r2SCAN+U predicts that RbCrICl2 (space group Pc) has a magnetization M of 0.8 μB per atom.